DFT results

Within PBE+D3(BJ), AuO2 (Cmcm) (-1.5% biaxial strain in the (001) plane) is found to have a mass per unit volume of 9.474 g cm⁻³.
Within MACE-MPA-0 (machine-learned potential), In2GaSb3 (P3m1) is found to have a C44 of 16.74 GPa, a polycrystalline Poisson's ratio ν (Hill average) of 0.304, an empirically predicted hardness HV of 2.942 GPa, a polycrystalline longitudinal elastic wave velocity vl of 3.575 km s⁻¹, a polycrystalline shear wave velocity of 1.898 km s⁻¹ and a θD from elastic constants of 194.9 K.
Hf5ZrN6 (P2/m) (+1% uniaxial strain along [010], other dimensions held) was studied in r²SCAN, where its average distance from each atom to its closest neighbor equals 2.246 Å, its smallest first-neighbour distance of nitrogen equals 2.225 Å and its longest center-to-vertex distance in the N coordination polyhedron equals 2.322 Å.
ordered Sn1.5Ge1.5N4 (C2) was studied in PET-OMAD-S (machine-learned potential), where its K0 equals 80 GPa.
orthorhombic tridymite (SiO2) (C2221) (+4.5% uniaxial strain along [010], other dimensions held) was studied in PBEsol, where its electron effective mass m* equals 0.56 m₀. As measured, SiO2 (amorphous) has an electron mass of 0.5 m_e (film, tunnelling effective mass, thermally grown thin oxide, Fowler-Nordheim tunnelling).
Ag5Au3Sb4 (Pmm2) was studied in PBEsol, where its mean atomic volume equals 19.7 Å^3/atom.
Ta4Ru2C3N3 (P-62m) was studied in PBE+rVV10L, where its mean atomic volume equals 10.8 Å^3/atom.
CsSnClIBr (P4/mmm) (+1.2% axial strain in the [100] direction) was studied in r²SCAN, where its c equals 22.10 Å, its mass per unit volume equals 3.954 g cm⁻³, its average distance from each atom to its closest neighbor equals 3.131 Å, its smallest first-neighbour distance of tin equals 2.716 Å, its longest center-to-vertex distance in the Sn coordination polyhedron equals 3.085 Å and its mean lateral strain ε_lat equals -0.142 %.
ordered In0.5Ga0.25Al0.25As (P-4m2) (with the lattice vectors of In2GaAlSb4) was studied in PBEsol, where its softest optical mode frequency at q = 0 (negative if unstable) equals 48.38 cm^-1.
La2RuMnO6 (Fm-3m) was studied in AM05, where its electronic density of states near the Fermi level (within about 0.2 eV) equals 0.296 states/eV per atom, its spin polarisation in the vicinity of the Fermi level equals -17.77 % and its maximum site-projected spin moment equals 2.553 μB.
Within r²SCAN, ordered Hf0.5Zr0.5Ta0.5Nb0.5O4 (Cmm2) is found to have a longest center-to-vertex distance in the Ta coordination polyhedron of 2.015 Å.
ordered ZnS0.4Se0.4Te0.2 (Imm2) was studied in LDA, where its electron effective mass m* equals 0.11 m₀.